Calculated properties

Task: estimate the r2SCAN+rVV10 with HSE06 band edges result for a ThS₂(001)/HgCdO₂(100) junction.
Answer: valence offset (film less substrate) 0.73 eV and conduction offset (film less substrate) 0.53 eV

Task: estimate the r2SCAN+rVV10 with HSE06 band edges result for a MgO(100)/cubic HfO₂(111) junction.
Answer: valence offset (film less substrate) 0.32 eV and conduction offset (film less substrate) 1.58 eV

Task: estimate the r2SCAN+rVV10 with HSE06 band edges result for a MgS(100)/Si₂CN₄(100) junction.
Answer: valence offset (film less substrate) 0.15 eV and conduction offset (film less substrate) -1.78 eV

Task: estimate the r2SCAN+rVV10 with HSE06 band edges result for P2/c LuTaO4(11-1) on P2/c InNbO4(11-1).
Answer: valence offset (film less substrate) 0.13 eV and conduction offset (film less substrate) 0.97 eV